DFT results

HSE06 hybrid DFT predicts that monoclinic (P21/c) Hf0.5Zr0.5O2 with Al on 6.25% of the cation sites, Ga on 6.25% of the cation sites and compensating vacancies on 3.12% of the O sites (stress-free, one quasi-random Hf14Zr14Al2Ga2O62 cell) has a mean static permittivity (at fixed strain) of 17.9, a lowest principal static permittivity (at fixed strain) of 15.9, a middle principal static permittivity (at fixed strain) of 18.3 and a highest principal static permittivity (at fixed strain) of 19.5.
LAK on r2SCAN geometries gives an O atom (bonded to 2 In and 2 Ga; 2.80 Å from the defect) at interstitial H (charge +1; as a hydroxyl; nearest metals Ga at 2.4 Å, Ga at 2.5 Å, In at 2.6 Å, In at 2.9 Å and In at 3.1 Å) in amorphous In-Ga mixed oxide with a molar In-to-Ga ratio of 1:2 (remark: such values missed their lab check; a learned potential made the glass) a quadrupole coupling C_Q of ¹⁷O of -0.93 MHz.
optB88-vdW on rev-vdW-DF2 geometries predicts that an ordered monolayer of the phosphonic acid C2H7O3P (R-PO(OH)2 → RPO3H* + H*, R = ethyl, H* on a surface anion) on pristine m-ZrO2(-111) (2.25 molecules per nm², 1 per cell) (remark: not checked against measurements; protons moved, so the layer isn't quite the equation's product) has a reaction energy per molecule (from the uncoated surface and the gas, negative if favourable) of -3.67 eV.
LAK on r2SCAN geometries gives an In atom (neighbours O at 2.06, 2.09, 2.09, 2.14 and 2.29 Å; nearest metal Ga at 2.94 Å; 2.35 Å from the defect) at an O vacancy (charge +2; the missing O was bonded to 3 In; nearest metals In at 2.3 Å, In at 2.5 Å, In at 2.7 Å, Ga at 3.2 Å and Ga at 3.6 Å) in reduced-density amorphous InGaZnO4 (ρ = 4.75 g cm⁻³) (remark: such values missed their lab check, which had only other elements; a learned potential made the glass) a quadrupole coupling C_Q of ¹¹⁵In of 171 MHz and a field-gradient asymmetry η of 0.81.